a 3-atom W cluster on TiN(111), with a full layer of O in the places of the next N, and H on one O in three, lowest form found, unreacted with the surface
functional: PBEsol
remark: the same calculation in r2SCAN+rVV10 missed its lab check; rests on an intact structure that is metastable against reacting with the surface; an idealized termination; the flat form isn't level
Eb = [n E_adatom/slab − E_cluster/slab − (n − 1) E_slab]/n: 1.15 eV
single-atom removal energy, referenced to an isolated adatom on the surface: 2.82 eV
energy per metal atom referenced to the bulk phase of the metal: 4.34 eV
energy released per atom on forming the adsorbed cluster from free gas-phase atoms (positive if exothermic): 4.81 eV

amorphous mixed oxide of indium, gallium and zinc in the atomic proportions 1:1:2, O atom (neighbours Ga at 1.84 Å (which has 4 O), Zn at 2.06 Å (5 O), Zn at 2.08 Å (5 O), Zn at 2.15 Å (4 O)), melt-quench model no. 3, without defects
functional: r2SCAN
remark: not checked against measurements; a learned potential made the glass
O 1s binding energy shift without final-state effects, relative to the O average in the defect-free film: 0.00 eV

CoSi2 [Fm-3m], fluorite-type structure, in biaxial tension in (100), equal strains in the plane, free along its normal
functional: RPBE
remark: past the first instability in r2SCAN
in-plane Cauchy stress (σ1 + σ2)/2 under 14% biaxial strain: 23.0 GPa
in-plane Cauchy stress (σ1 + σ2)/2 under 16% biaxial strain: 24.7 GPa
in-plane Cauchy stress (σ1 + σ2)/2 under 18% biaxial strain: 26.1 GPa
in-plane Cauchy stress (σ1 + σ2)/2 under 20% biaxial strain: 27.0 GPa
in-plane Cauchy stress (σ1 + σ2)/2 under 22% biaxial strain: 27.6 GPa
in-plane Cauchy stress (σ1 + σ2)/2 under 24% biaxial strain: 27.7 GPa

Al2O3 (aluminium oxide) [R-3c, #167], corundum structure, equibiaxial tensile strain in the (10-10) plane, out-of-plane stress relaxed
functional: RPBE
in-plane Cauchy stress (σ1 + σ2)/2 under 0.8% biaxial strain: 3.61 GPa
in-plane Cauchy stress (σ1 + σ2)/2 under 2% biaxial strain: 8.62 GPa
in-plane Cauchy stress (σ1 + σ2)/2 under 4% biaxial strain: 15.9 GPa
in-plane Cauchy stress (σ1 + σ2)/2 under 6% biaxial strain: 21.7 GPa
in-plane Cauchy stress (σ1 + σ2)/2 under 8% biaxial strain: 26.0 GPa

reaction Al(CH3)(Cp)* → Al(CH3)* + (Cp)* on Al/Ni-terminated NiAl(110)
functional: rev-vdW-DF2
remark: this method puts whole depositions too far uphill
ΔE_rxn (species adsorbed separately): -0.17 eV

wurtzite GaN co-doped with Ca (8.33% of cation sites) and Ti (8.33% of cation sites), (0001) film, -2% biaxial strain, one Ga40Ca4Ti4N48 SQS, single-domain
functional: r2SCAN
remark: not checked against measurements
elastic stiffness constant C11: 327 GPa
elastic stiffness constant C12: 153 GPa
elastic stiffness constant C13: 112 GPa
elastic stiffness constant C33: 338 GPa
elastic stiffness constant C44: 74 GPa

amorphous-phase Ga2O3, O atom (bonded to 3 Ga at 1.85 to 1.97 Å), melt-quench model no. 4, without defects
functional: r²SCAN with semicore states
remark: such values missed their lab check; a learned potential made the glass
C_Q (e²qQ/h) of ¹⁷O: 4.33 MHz

vacant O site with 2 neighboring Hf exchanged for 2 Al near the boundary between an amorphous HfO2 film and the underlying amorphous In2O3, in the amorphous HfO2, 1.0 Å away from interface 1
functional: HSE06
remark: one site in one model
M_tot (spin) for charge state +2: 0.00 Bohr magnetons

polar Pca2₁ Hf0.5Zr0.5O2 with cation-site fractions of 6.25% Ga and 6.25% Ta, σ = 0, Hf14Zr14Ga2Ta2O64 SQS (one configuration), homogeneous P reversal through P4_2/nmc
functional: HSE06 on r²SCAN+rVV10 geometries
remark: not checked against measurements
energy barrier for polarization reversal: 31.4 meV per formula unit

gaseous Zn(MeCp)2, name: bis(methylcyclopentadienyl)zinc
functional: ωB97M-V//ωB97X-D3(BJ)
Zn(4s) character of the attached electron's orbital in the anion's rearranged structure: 55 %
C(2p) character of the attached electron's orbital in the anion's rearranged structure: 26 %
excess-electron orbital weight outside the occupied shells of the isolated atoms (rearranged anion): 16 %
root-mean-square (RMS) radius of the attached electron's orbital in the structurally rearranged anion: 2.3 Å

an adatom of Pd on free-standing monolayer 2H-MoSe2
functional: dielectric-dependent range-separated hybrid r²SCAN
remark: a charge is only barely stable; such values missed their lab check
trap level Et − Ev (+1/0): 0.02 eV
donor ionization energy (+1/0): 2.42 eV
(+1/0) transition level referenced to vacuum: -5.97 eV

β-Si3N4(0001) with 6.0 NH2 and 6.0 NH per nm², reaction N-H* + Si2H6 → N-SiH3* + SiH4 (first ligand exchange), 1.50 nm² cell
functional: RPBE//r²SCAN+rVV10
remark: r2SCAN+rVV10 missed its lab check on barriers
barrier height referenced to the adsorbed state: 1.29 eV
apparent activation energy (TS relative to the separated reactants): 1.74 eV
reverse barrier from the adsorbed products: 1.78 eV
overall energy barrier including desorption (largest rise from any state to a later one): 1.74 eV

layered hexagonal (held flat) AlN with Zn on 25% of the cation sites and V on 12.5% of the cation sites, stress-free, one quasi-random Al30Zn12V6N48 cell
functional: HSE06 on r²SCAN+rVV10 geometries
remark: this method missed its lab check
calculated band gap (counting any defect levels): 1.02 eV

reaction Rh(C2H4)2Cp(g) + 25/2 N2O(g) → Rh(s) + 2 C2H4(g) + 5 CO2(g) + 25/2 N2(g) + 5/2 H2O(g)
functional: CCSD(T) with measured sublimation enthalpies
ΔHr at 298 K: -38.98 eV

clean Ru(0001) surface, reaction TiI4 → TiI3* + I*, at a gas pressure of 10 Pa, in a 1.01 nm² simulation cell
functional: transition-state theory on rev-vdW-DF2//r²SCAN+rVV10
remark: this method missed its lab check on sticking probabilities; a lower path may exist
log10 of the reaction probability at 250 °C: 0.0

Si (elemental silicon), substitutional scandium, charge 0, spin 1/2, about Cs symmetry, nucleus: Si with 4 Si at 2.32 to 2.36 Å, 2.32 Å from the atom with the most spin, mean of 2 alike
functional: DD-PBE0 on HSE06 geometries
remark: sensitive to the k-mesh
N↑ − N↓ in the atom's Voronoi cell: 0.018 electrons

aqueous cleavage of the B-O bond of B(OH)2-OH by H2O2 (keeping its O-O bond), explicit solvation by 3 further H2O, 1 mol dm⁻³ etchant, by an associative mechanism
functional: ωB97M-V/SMD//B3LYP-D4
remark: this method missed its lab check
free energy of the pre-reaction complex with respect to the isolated reactants at 25 °C: 24.8 kJ/mol
free-energy difference at 25 °C (first intermediate, an adduct, minus separated reactants): 62.0 kJ/mol
ΔG of the second intermediate vs. separated reactants (adduct, 25 °C): 47.0 kJ/mol
free energy at 25 °C of the third activated complex (cleavage of the B-O bond) with the separated reactants taken as zero: 52.7 kJ/mol
free energy of the product complex with respect to the isolated reactants at 25 °C: 29.2 kJ/mol

an adatom of Sc on free-standing monolayer 2H-WSe2
functional: dielectric-dependent range-separated hybrid r²SCAN
ground-state charge for electron chemical potential at midgap: 1 e
most positive stable charge state: 2 e
lower limit of the stable charge-state range: 0.00 e

clean Ir(111) surface, surface Ir atom (bonded to 9 Ir, and to Cl of the adsorbate; level with the adsorbate-free surface's top heavy atom; one of 4 alike) beside reacted InCl3 (split into Cl2In (on Ir) and Cl (on Ir)), at a coverage of 0.98/nm²
functional: r²SCAN ΔSCF on r²SCAN+rVV10 geometries
remark: its lab check passed, but had no case like this; other products may be lower
EB(Ir 4f7/2) (EF = 0, calibrated to one experimental line): 60.48 eV
Ir 4f7/2 core-level shift with respect to the substrate line: -0.33 eV
initial-state contribution to the substrate-referenced iridium 4f7/2 binding-energy shift: -0.34 eV
core-hole screening contribution to the Ir 4f7/2 BE shift relative to the substrate signal: 0.01 eV

amorphous-phase InGaZnO4, O atom (of a hydroxyl; neighbours Zn at 2.05 Å (which has 4 O), Zn at 2.09 Å (5 O), In at 2.28 Å (6 O); H at 0.971 Å; 0.97 Å from the defect) at interstitial H (charge +1; as a hydroxyl; nearest metals Zn at 2.3 Å, Zn at 2.3 Å, Zn at 2.5 Å, In at 2.6 Å and Ga at 2.9 Å)
functional: r²SCAN ΔSCF
remark: a learned potential made the glass; without the cell's charged background, about 0.2 eV higher per unit of positive charge
O 1s BE shift vs. mean O BE of the defect-free film: 1.92 eV

a-InZnO (In:Zn = 1:1), O atom (bonded to 3 In and 1 Zn; 2.79 Å from the defect) at an O vacancy holding one H (charge +1; as H on metal; the missing O was bonded to 1 In and 3 Zn; nearest metals Zn at 1.9 Å, Zn at 2.0 Å, Zn at 2.2 Å, In at 2.4 Å and Zn at 3.0 Å)
functional: r2SCAN
remark: not checked against measurements; a learned potential made the glass; without the cell's charged background, about 0.2 eV higher per unit of positive charge; with the core hole its sign may differ
O 1s binding energy shift without final-state effects, relative to the O average in the defect-free film: -0.46 eV
initial-state O 1s core-level binding energy shift relative to the same atom in the defect-free structure: 0.16 eV

isolated neutral Cr–Ba atom pair, most stable electronic state found, E = 0 for the dissociated atoms
functional: scalar-relativistic ωB97M-V
remark: not checked against measurements
interatomic potential at 2.2 Å: 1.485 eV
interatomic potential at 2.4 Å: 0.831 eV
interatomic potential at 2.6 Å: 0.171 eV
interatomic potential at 2.8 Å: -0.258 eV

amorphous mixed oxide of indium, gallium and zinc in the atomic proportions 3:1:2, O atom (bonded to 2 In and 1 Ga at 1.99 to 2.32 Å), melt-quench model no. 2, without defects
functional: r²SCAN with semicore states
remark: such values missed their lab check; a learned potential made the glass
C_Q (e²qQ/h) of ¹⁷O: 4.48 MHz

the gas-phase dissociative ionization e⁻ + AlMe2(CH2SiMe3) → AlMe(CH2SiMe3)⁺ (rearranged) + CH3 + 2 e⁻
functional: PBE0-D3(BJ)//ωB97X-D3(BJ)
remark: not checked against measurements
thermochemical threshold Eth(0 K): 9.05 eV

amorphous mixed oxide of indium, gallium and zinc in the atomic proportions 2:1:1, O atom (neighbours In at 2.02 Å (which has 5 O), In at 2.14 Å (6 O), In at 2.14 Å (6 O)), sample 2, generated by quenching, no defect introduced, smeared by 1 eV, energy axis anchored to the peak position measured for ZnO
functional: r²SCAN with a full core hole
remark: such values missed their lab check; a learned potential made the glass
O K-edge XANES onset energy at σ = 0.25 Mb: 530.93 eV
centre of gravity of the oxygen K-edge X-ray absorption spectrum over 528–548 eV: 538.13 eV
oxygen K-edge absorption peak energy (1st of 5 peaks): 533.1 eV
photon energy of O K-edge absorption peak 2 of 5: 535.2 eV
O K-edge XANES peak position (peak 3 of 5): 537.4 eV
photon energy of the 4th of 5 absorption maxima at the oxygen K edge: 543.6 eV

gas-phase addition reaction of OsO4 with CH4 giving OsO2(CH3O)(OH)
functional: transition-state theory with Eckart tunneling on ωB97M-V//ωB97X-D3(BJ)
remark: not checked against measurements; may be far slower at low pressure
log10 of the reaction efficiency k/k_coll at 100 °C in the high-pressure limit: -27.9
log10 of the reaction efficiency k/k_coll at 200 °C in the high-pressure limit: -22.8
log10 of the reaction efficiency k/k_coll at 300 °C in the high-pressure limit: -19.3
log10 of the reaction efficiency k/k_coll at 400 °C in the high-pressure limit: -16.9

first reaction intermediate formed when the HF2⁻ ion cleaves the Ga-N bond of Ga(OH)2(H2O)-NHGa(OH)2(H2O) (a model cluster for GaN) in aqueous solution, 3 further explicit waters, etchant at 1 mol/L, a path on which the metal first binds the new group; at this point: with the bond whole and a new group other than water on the metal
functional: ωB97M-V/SMD//B3LYP-D4
Wiberg bond order between the central Ga and the leaving N: 0.54
intrinsic atomic orbital partial charge on the central gallium atom: 1.39 e
charge of the departing N atom in the intrinsic atomic orbital basis: -0.96 e
Wiberg bond order of the new Ga–F bond: 0.54

polar orthorhombic (Pca21) ZrO2 with Ti on 6.25% of the cation sites, epitaxial constraint: polar phase (001), biaxial strain +3%, orientation of lowest energy for this phase, 1 SQS, Zr30Ti2O64
functional: r²SCAN+rVV10
remark: not checked against measurements
energy relative to the polar orthorhombic Pca2_1 film: -19.0 meV per formula unit

aqueous conversion of [Ca(NH3)(H2O)7]²⁺ (square antiprismatic, singlet) to [Ca(NH3)(H2O)6]²⁺ (capped octahedral, singlet), H₂O(l) used to balance the equation
functional: r²SCAN-D4/SMD//B3LYP-D4 with no outer waters
remark: not checked against measurements
ΔG° at 25 °C: 4.9 kJ/mol

H-terminated Si(100)-(2×1) (one H per dimer atom) vs. a-SiO2 (4.1 OH/nm²), initial uptake of (2,4-dimethylpentadienyl)(ethylcyclopentadienyl)ruthenium with no inhibitor, under 10 Pa of precursor
functional: transition-state theory on optB88-vdW//r²SCAN+rVV10 (no better than guessing on published processes)
remark: r2SCAN+rVV10 missed its lab check on sticking probabilities; first steps on ideal surfaces, not a film's selectivity; one patch of a glass that a learned potential made; the slab has a lower form; this approach missed its lab check on selectivity; uptake on SiO2 is rough
log10 of the ratio of the uptake rate on H-terminated Si to that on SiO2 at 250 °C: -6.8
log10 of the ratio of the uptake rate on H-terminated Si to that on SiO2 at 350 °C: -6.6

gaseous Si(nPr)(OMe), name: methoxo(propyl)silicon
functional: ωB97X-D3(BJ)
vibrational zero-point energy: 3.728 eV

reaction of HF with Si(OH)2F–OSiH3 (model compound for SiO2) that cleaves the Si–O linkage in aqueous solution, no further explicit waters, etchant at 1 mol/L, an alternative to the lowest path found, associative path
functional: ωB97M-V/SMD//B3LYP-D4
remark: this method missed its lab check; the vibrations don't confirm a saddle
Gibbs free energy of activation ΔG‡ at 25 °C for the greatest climb from the reactants or any previously reached minimum: 98.6 kJ/mol